Formula & Space group & Method & Result \\
\hline
tetragonal Mn$_2$Fe$_2$NiZn & P4/nmm, no. 129 & DFT (r2SCAN) & density 7.63 g/cc; cohesive energy E$_c$ 3.74 eV/atom; D(E$_F$) 0.523 per eV per atom \\
LuBO3 & P21 & r2SCANh & net spin moment 0.00 μ_B/atom \\
hexagonal Li$_{11}$Sr$_2$O$_3$N$_3$ & P$\bar{6}$m2, no. 187 & DFT (r2SCAN) & mean atomic volume 10.3 Å³ per atom \\
BaCr3S3 & P63/m & DFT (r2SCAN) & mean atomic volume 20.5 Å³ per atom \\
NaH2BS3O12 & P1 & DD-r2SCANH & DD-r2SCANH minimum direct gap minus fundamental gap 0.15 eV \\
monoclinic Ba$_2$HfTiS$_6$ & Cm, no. 8 & hybrid DFT (HSE06) & computed min. direct gap 0.89 eV \\
PbThF6 & Pmn21 & r2SCAN+rVV10 & computed min. direct gap 6.00 eV \\
MoGaGe & P3212 & DFT (r2SCAN) & density 8.78 g/cc; energy relative to competing phases 17 meV per atom; cohesive energy E$_c$ 4.26 eV/atom; D(E$_F$) 0.62 per eV per atom \\